Calculated properties

Compound, Symmetry, Theory, Density [g/cm³], Energy above competing phases [meV/atom], Cohesive energy [eV/atom], States at Fermi level [per eV per atom]
CaSiZn, "P6₃/mmc, no. 194", DFT-r2SCAN, 3.51, -73, 3.27, 0.14